Simulation summary

tetragonal K4H2S [I4_1/amd, #141] / r2SCAN+rVV10 / distance to the next valence band: 0.00 eV
orthorhombic Bi2CoO7S [Pbcm, #57] / r2SCAN+U+rVV10 / mean spins with what they induce (Co): 3 μB
YMg2As2 [P-3m1] / r2SCAN meta-GGA / states at the Fermi level per eV per atom of its element (Y 4d): 1.02 / states at the Fermi level per eV per atom of its element (As 4s): 0.010 / states at the Fermi level per eV per atom of its element (As 4p): 0.071
monoclinic AmB4O8 [C2/c, #15] / HSE06 hybrid DFT / theoretical band gap: 1.9 eV
tetragonal Sn3Pd12Mn [P4/mmm, #123] / r2SCAN meta-GGA / mean Bader basin volume (Mn): 11.1 Å³ / mean Bader basin volume (Pd): 16.2 Å³ / mean Bader basin volume (Sn): 15.4 Å³
hexagonal PdSrTe [P6_3/mmc, #194] / r2SCAN+rVV10 / field gradient Vzz (Sr): -0.073 ×10²¹ V/m² / field gradient's asymmetry (Sr): 0.00 / quadrupole coupling size (Sr): 0.538 MHz / highest NQR line (Sr): 0.090 MHz / field gradient Vzz (Te): -16.4 ×10²¹ V/m² / field gradient's asymmetry (Te): 0.00
monoclinic Sn2PtSc2 [C2/m, #12] / r2SCAN meta-GGA / reflectance (450 nm): 50 % / reflectance (550 nm): 50 % / reflectance (633 nm): 50 % / reflectance (650 nm): 50 %
rhombohedral YTlNa2Br6 [R3, #146] / r2SCAN+rVV10 shifted to the HSE06 gap / onset of direct absorption at 1 per μm: 4.89 eV / theoretical onset above band gap: 0.10 eV / onset of direct absorption at 10 per μm: 4.90 eV / direct absorption at 589 nm: 0.00 per μm / efficiency of an ideal solar cell 0.5 μm thick by direct absorption: 0.0 %
hexagonal Ga5Co2 [P6_3/mmc, #194] / r2SCAN meta-GGA / wavelength (dip in reflectance): 470 nm / reflectance (dip in reflectance): 45 %
monoclinic Mn2P3O10 [P2_1/m, #11] / r2SCAN+U shifted to the HSE06 gap / refractive index at long wavelengths: 3.41 / electronic permittivity: 11.6 / refractive index at 589 nm: 1.66 / birefringence at long wavelengths: 3.269 / birefringence at 589 nm: 0.749 / onset of direct absorption at 1 per μm: 0.55 eV
tetragonal GaCu3S4 [I-42m, #121] / r2SCAN meta-GGA / volume: 18 Å³ per atom
trigonal MgEu2H6 [P-3m1, #164] / r2SCAN meta-GGA / net magnetic moment: 1.6 μB per atom